Task: estimate the scalar-relativistic MP2 result for an isolated pair of neutral Kr and Au atoms (lowest electronic state found, head-on collision, by centre-of-mass energy) (remark: not checked against measurements).
Answer: distance of closest approach at 1000 eV 0.707 angstrom and distance of closest approach at 3000 eV 0.517 angstrom

Task: estimate the scalar-relativistic ωB97M-V result for an isolated neutral F–Si atom pair (collision: head-on, energy: CM frame, electronic state: lowest found) (remark: not checked against measurements).
Answer: distance of closest approach at 1000 eV 0.3296 angstrom and distance of closest approach at 3000 eV 0.1987 angstrom

Q: What does scalar-relativistic MP2 give for an isolated neutral Li–C atom pair (collision: head-on, energy: CM frame, electronic state: lowest found) (remark: not checked against measurements)?
A: The distance of closest approach at 1000 eV is 0.1349 angstrom and the distance of closest approach at 3000 eV is 0.0615 angstrom.

Q: What does scalar-relativistic LDA give for an isolated neutral P–Tl atom pair (collision: head-on, energy: CM frame, electronic state: lowest found) (remark: not checked against measurements)?
A: The distance of closest approach at 300 eV is 0.836 angstrom, the distance of closest approach at 1000 eV is 0.597 angstrom and the distance of closest approach at 3000 eV is 0.4171 angstrom.

Task: estimate the scalar-relativistic MP2 result for an isolated pair of neutral Li and Kr atoms (lowest electronic state found, head-on collision, by centre-of-mass energy) (remark: not checked against measurements).
Answer: distance of closest approach at 1000 eV 0.2914 angstrom and distance of closest approach at 3000 eV 0.1702 angstrom

Task: estimate the scalar-relativistic ωB97M-V result for an isolated neutral V–W atom pair (collision: head-on, energy: CM frame, electronic state: lowest found) (remark: not checked against measurements; lacks spin-orbit coupling, which matters here).
Answer: distance of closest approach at 1 eV 1.620 angstrom, distance of closest approach at 3 eV 1.538 angstrom, distance of closest approach at 10 eV 1.404 angstrom, distance of closest approach at 30 eV 1.246 angstrom and distance of closest approach at 100 eV 1.036 angstrom

Task: estimate the scalar-relativistic ωB97M-V result for an isolated neutral Fe–Tc atom pair (collision: head-on, energy: CM frame, electronic state: lowest found) (remark: not checked against measurements).
Answer: distance of closest approach at 1000 eV 0.598 angstrom and distance of closest approach at 3000 eV 0.4186 angstrom

Q: What does scalar-relativistic CCSD(T) give for an isolated neutral Se–In atom pair (collision: head-on, energy: CM frame, electronic state: lowest found) (remark: not checked against measurements)?
A: The distance of closest approach at 1 eV is 1.875 angstrom, the distance of closest approach at 3 eV is 1.795 angstrom, the distance of closest approach at 10 eV is 1.629 angstrom, the distance of closest approach at 30 eV is 1.408 angstrom, the distance of closest approach at 100 eV is 1.136 angstrom and the distance of closest approach at 300 eV is 0.904 angstrom.

Task: estimate the scalar-relativistic CCSD(T) result for an isolated neutral Ni–Ge atom pair (collision: head-on, energy: CM frame, electronic state: lowest found) (remark: not checked against measurements).
Answer: distance of closest approach at 1 eV 1.628 angstrom, distance of closest approach at 3 eV 1.557 angstrom, distance of closest approach at 10 eV 1.411 angstrom, distance of closest approach at 30 eV 1.223 angstrom and distance of closest approach at 300 eV 0.779 angstrom

Q: What does scalar-relativistic ωB97M-V give for an isolated neutral Fe–Ta atom pair (collision: head-on, energy: CM frame, electronic state: lowest found) (remark: not checked against measurements; lacks spin-orbit coupling, which matters here)?
A: The distance of closest approach at 1 eV is 1.661 angstrom, the distance of closest approach at 3 eV is 1.576 angstrom, the distance of closest approach at 10 eV is 1.415 angstrom, the distance of closest approach at 30 eV is 1.246 angstrom and the distance of closest approach at 100 eV is 1.035 angstrom.

Q: What does scalar-relativistic MP2 give for an isolated neutral F–Ru atom pair (collision: head-on, energy: CM frame, electronic state: lowest found) (remark: not checked against measurements)?
A: The distance of closest approach at 1 eV is 1.412 angstrom, the distance of closest approach at 3 eV is 1.362 angstrom, the distance of closest approach at 10 eV is 1.248 angstrom, the distance of closest approach at 30 eV is 1.080 angstrom, the distance of closest approach at 100 eV is 0.853 angstrom and the distance of closest approach at 300 eV is 0.657 angstrom.

Task: estimate the scalar-relativistic PBE0 result for an isolated neutral Al–Pt atom pair (collision: head-on, energy: CM frame, electronic state: lowest found) (remark: not checked against measurements; lacks spin-orbit coupling, which matters here).
Answer: distance of closest approach at 1 eV 1.665 angstrom, distance of closest approach at 3 eV 1.605 angstrom, distance of closest approach at 10 eV 1.468 angstrom, distance of closest approach at 30 eV 1.278 angstrom and distance of closest approach at 100 eV 1.032 angstrom